Compound; Space group; Theory; Remark; ΔE vs. BCC [meV per atom]
face-centered cubic niobium; -; DFT-LDA; doubtful: it includes the strain energy of another functional's geometry; 365.3
potassium (K); R-3m; DFT (PBEsol); -; -3.31
A15 tantalum; -; DFT (PBEsol); doubtful: it includes the strain energy of another functional's geometry; 45.33
Mo; P63/mmc; DFT (PBEsol); doubtful: it includes the strain energy of another functional's geometry; 455.6